DFT results

Task: estimate the LDA result for MoSeTe (P-6m2).
Answer: elastic constant C13 14.24 GPa, elastic constant C33 51.77 GPa, elastic constant C44 20.14 GPa and Poisson's ratio (Hill average) 0.207

Q: What does PBE+D3(BJ) give for In4AlP5 (R3m)?
A: The elastic constant C13 is 38.87 GPa, the elastic constant C33 is 130.1 GPa and the elastic constant C44 is 28.84 GPa.

Task: estimate the GGA-PBEsol result for HgZnS2 (P3m1).
Answer: elastic constant C13 48.40 GPa, elastic constant C33 128.1 GPa, elastic constant C44 19.91 GPa, Poisson's ratio (Hill average) 0.349, longitudinal speed of sound in a polycrystal 3.945 km/s and transverse speed of sound in a polycrystal 1.901 km/s

Task: estimate the GGA-PBE result for CdZn4S5 (I-4m2).
Answer: elastic constant C13 54.91 GPa, elastic constant C33 92.20 GPa and elastic constant C44 38.41 GPa

Q: What does GGA-PBE give for InAlS3 (R3c)?
A: The elastic constant C13 is 45.98 GPa, the elastic constant C33 is 130.9 GPa, the elastic constant C44 is 30.56 GPa, the Poisson's ratio (Hill average) is 0.304, the longitudinal speed of sound in a polycrystal is 5.723 km/s and the transverse speed of sound in a polycrystal is 3.034 km/s.

Task: estimate the LDA result for Cd2Zn3S3Se2 (R3m).
Answer: elastic constant C13 47.43 GPa, elastic constant C33 131.1 GPa and elastic constant C44 21.07 GPa

Q: What does GGA-PBEsol give for InGaS3 (R32)?
A: The elastic constant C13 is 54.01 GPa, the elastic constant C33 is 131.3 GPa, the elastic constant C44 is 20.62 GPa, the Poisson's ratio (Hill average) is 0.356, the longitudinal speed of sound in a polycrystal is 5.132 km/s and the transverse speed of sound in a polycrystal is 2.428 km/s.

Q: What does GGA-PBE give for Mg2SnSiN4 (I-4)?
A: The elastic constant C13 is 122.1 GPa, the elastic constant C33 is 182.9 GPa and the elastic constant C44 is 122.2 GPa.

Q: What does GGA-PBE give for Al5P4As (R3m)?
A: The elastic constant C13 is 40.11 GPa, the elastic constant C33 is 158.1 GPa, the elastic constant C44 is 40.20 GPa, the Poisson's ratio (Hill average) is 0.259, the Vickers hardness (empirical estimate) is 6.885 GPa and the longitudinal speed of sound in a polycrystal is 7.354 km/s.

Q: What does GGA-PBE give for SnSi5Ge6 (P-4m2)?
A: The elastic constant C13 is 42.79 GPa, the elastic constant C33 is 118.6 GPa and the elastic constant C44 is 59.14 GPa.

Q: What does GGA-PBE give for Mg2CdZnO4 (R3m)?
A: The elastic constant C13 is 86.46 GPa, the elastic constant C33 is 283.2 GPa, the elastic constant C44 is 61.26 GPa, the Poisson's ratio (Hill average) is 0.292, the longitudinal speed of sound in a polycrystal is 6.547 km/s and the transverse speed of sound in a polycrystal is 3.546 km/s.

Task: estimate the GGA-PBEsol result for Mg2Ag (I4/mmm).
Answer: elastic constant C13 48.75 GPa, elastic constant C33 52.63 GPa, elastic constant C44 53.56 GPa, Poisson's ratio (Hill average) 0.285, longitudinal speed of sound in a polycrystal 4.465 km/s and transverse speed of sound in a polycrystal 2.449 km/s